When Cu2MnF6 (copper manganese fluoride) in P2_1/c, no. 14 is calculated with r²SCAN, the average volume per atom is 12 Å^3/atom.